First-principles data

GGA-PBE gives the (100) surface of TiCd (space group P4/nmm) (7.2 Å film) a DOS near EF (about ±0.2 eV) of 1.378 states/eV per atom.

GGA-PBE gives C2 Ti1 Zr1 (space group Pmmn, #59) a DOS near EF (about ±0.2 eV) of 0.149 states/eV per atom.

RPBE gives Cu2 Ni1 Sn1(001) surface (space group Cmcm, #63) (film 8.7 angstroms in thickness) (remark: doubtful) a DOS near EF (about ±0.2 eV) of 0.459 states/eV per atom.

GGA-PBE gives the (11-20) surface of PdPtSbSn (space group P3m1) (6.2 Å film) a DOS near EF (about ±0.2 eV) of 0.474 states/eV per atom.

DFT-LDA gives As2 Pd2 Sr1(100) surface (space group I4/mmm, #139) (film 8.7 angstroms in thickness) a DOS near EF (about ±0.2 eV) of 0.408 states/eV per atom.

PW91 gives Al2 Cu1(001) surface (space group Immm, #71) (film 16.6 angstroms in thickness) a DOS near EF (about ±0.2 eV) of 0.325 states/eV per atom.

GGA-PBE predicts that a (010) film of ZrTiSi2 (about 14 Å thick (on the ordered crystal's own axes), with Ta for the outermost Zr) has a DOS near EF (about ±0.2 eV) of 0.566 states/eV per atom.

DFT-LDA gives rocksalt TiC(110) surface (space group Fm-3m, #225) (film 15.3 angstroms in thickness) a DOS near EF (about ±0.2 eV) of 0.334 states/eV per atom.

GGA-PBEsol gives S1 Se1 Ti2(11-20) surface (space group P-6m2, #187) (film 11.5 angstroms in thickness) a DOS near EF (about ±0.2 eV) of 0.788 states/eV per atom.

r2SCAN meta-GGA gives the (11-20) surface of AlB2-type VB2 (space group P6/mmm) (9.0 Å film) a DOS near EF (about ±0.2 eV) of 0.414 states/eV per atom.

r2SCAN meta-GGA predicts that Hf1 N3 Ti1 Zr1(010) surface (space group Imm2, #44) (film 4.5 angstroms in thickness) (remark: doubtful) has a DOS near EF (about ±0.2 eV) of 0.494 states/eV per atom.

WC gives Mo1 W1(010) surface (space group Cmmm, #65) (film 6.7 angstroms in thickness) a DOS near EF (about ±0.2 eV) of 0.962 states/eV per atom.